Calculated properties

r2SCAN meta-GGA gives LiCu3TiTe4 [P-43m] an energy of formation of -0.5 eV per atom.
HSE06 hybrid DFT gives Rb3LuCl6 [R-3] a theoretical band gap of 6.4 eV.
DFT-LDA gives Ag2SiSe2Te [Cmc2_1] a hole mass (harmonic mean over directions) of 0.503 m_e.
DFT (PBEsol) gives In2AlAs2P [Cm] a mean electron mass of 0.05 electron masses.
DFT (PBEsol) gives IrPt5 [P2/m] a density of states within about 0.4 eV of the Fermi level of 1.427 states/eV per atom and a highest zone-centre vibration of the computed cell of 202.0 cm⁻¹.
MACE-MPA-0 (machine-learned potential) gives PdNiSb [F-43m] a lowest optical phonon at the zone centre (negative if imaginary) of 112.0 cm⁻¹.
WC predicts that Ga4AlP4Sb [Imm2] (remark: doubtful: it includes the strain energy of another functional's geometry) has an energy of formation of -0.3 eV per atom.
MACE-MPA-0 (machine-learned potential) predicts that In3GaP2Sb2 [C2] has a lowest optical phonon at the zone centre (negative if imaginary) of 52.96 cm⁻¹.
HSE06 hybrid DFT gives Li2CdThTe4 [P2/m] a volume of 29 Å³ per atom.
PET-OMAD-S (machine-learned potential) gives HfTi4MoN6 [P4/mmm] a shear modulus (Hill average) of 122.2 GPa, a Young's modulus (Hill average) of 317.3 GPa, an elastic constant C11 of 428.2 GPa, an elastic constant C12 of 239.5 GPa, an elastic constant C13 of 114.5 GPa and an elastic constant C33 of 568.3 GPa.
DFT-LDA predicts that PbMg3SSe3 [Pmm2] (remark: doubtful) has a hole mass (harmonic mean over directions) of 0.529 m_e.
r2SCAN meta-GGA predicts that Ba2AgSbO6 [I4/m] (remark: doubtful) has a hole mass (harmonic mean over directions) of 1.992 m_e.
rVV10 predicts that BiInSb2S6 [Cm] has a shear modulus (Hill average) of 18.95 GPa, a Young's modulus (Hill average) of 48.44 GPa and a Poisson's ratio (Hill average) of 0.278.
DFT (PBEsol) gives HfNbN2 [P-3m1] a density of states within about 0.2 eV of the Fermi level of 0.298 states/eV per atom, a shear modulus (Hill average) of 171.7 GPa, a Young's modulus (Hill average) of 434.2 GPa, an elastic constant C11 of 555.6 GPa, an elastic constant C12 of 174.4 GPa and an elastic constant C13 of 180.5 GPa.
MS-B86bl gives Ti3Ru2Ga [P4/mmm] a volume of 15 Å³ per atom.
DFT (PBEsol) gives Sr2MgH6 [P-3m1] a lowest optical phonon at the zone centre (negative if imaginary) of -113.6 cm⁻¹.
PBEsol+D3 gives Rb3SbF6 [R3] an energy of formation of -2.8 eV per atom.
rVV10 predicts that InBiS [C2/m] has a volume of 31 Å³ per atom.
r²SCAN+D3(BJ)-ATM predicts that CsRbLi2Hg2Se4 [Cmm2] (remark: doubtful: it includes the strain energy of another functional's geometry) has an energy of formation of -1.0 eV per atom.
HSE06 hybrid DFT predicts that Mn2FeSn [F-43m] has a lowest optical phonon at the zone centre (negative if imaginary) of 121.2 cm⁻¹.
r²SCAN+D3(BJ) gives Li2BiSbSe4 [P2/m] (on the lattice of Li2BiSbS4) (remark: doubtful) a static permittivity of 62.
TM gives Zr4CN [Cmmm] (-1% biaxial strain in the (010) plane) a density of states within about 0.2 eV of the Fermi level of 0.606 states/eV per atom and a mean in-plane stress, positive in tension of -3.880 GPa.
PET-MAD-S 1.6 (machine-learned potential) gives Mg2Cd3Se5 [R-3m] a volume of 22 Å³ per atom.
mTASK predicts that CaGeN [P4/nmm] (+3% [001] uniaxial strain, lateral dimensions fixed) has a density of states within about 0.2 eV of the Fermi level of 0.152 states/eV per atom.